First-principles data

Q: What does DFT-r2SCAN give for an orthorhombic PdAsP(100) slab (space group Pbcn, orthorhombic)?
A: The E_ad (intact H2S, r2SCAN) is -0.16 eV.

Q: What does DFT-r2SCAN give for a monoclinic MnPd5Cd4(001) slab (space group P2/m, monoclinic)?
A: The E_ad (intact H2S, r2SCAN) is -0.38 eV.

Task: estimate the DFT-r2SCAN result for the (100) surface of RhPd2As6 (space group P21/c).
Answer: E_ad (intact H2S, r2SCAN) -0.51 eV

Q: What does DFT-r2SCAN give for an orthorhombic Pd3Te2(110) slab (space group Cmcm, orthorhombic)?
A: The E_ad (intact H2S, r2SCAN) is -0.43 eV.

Task: estimate the DFT-r2SCAN result for the (0001) surface of Co2NiSn3 (space group P6/mmm).
Answer: E_ad (intact H2S, r2SCAN) -0.20 eV

Task: estimate the DFT-r2SCAN result for a hexagonal NiIrSn(11-20) slab (space group P6_3/mmc, hexagonal).
Answer: E_ad (intact H2S, r2SCAN) -0.57 eV

Task: estimate the DFT-r2SCAN result for the (0001) surface of Ni6As5Te3 (space group P-3m1).
Answer: E_ad (intact H2S, r2SCAN) -0.09 eV

Task: estimate the DFT-r2SCAN result for the (001) surface of Mg3Rh2Pd2Bi (space group P4/nmm).
Answer: E_ad (intact H2S, r2SCAN) -0.14 eV